formula & symmetry & system & theory & result \\
\hline
Ca$_4$YO(BO$_3$)$_3$ & Cm, monoclinic & at 300 K & r²SCAN & grain-interior phonon thermal conductivity parallel to a at 100 nm grain size 1.6 W/mK; c-axis κ$_{ph}$ within one 100 nm crystallite 2.2 W/mK \\
NaBaBO$_3$ & C2/m, monoclinic & at 300 K & r²SCAN & grain-interior phonon thermal conductivity parallel to a at 100 nm grain size 1.9 W/mK; lattice thermal conductivity κ$_L$ of an individual 100 nm crystallite along the b axis 1.8 W/mK; c-axis κ$_{ph}$ within one 100 nm crystallite 1.5 W/mK \\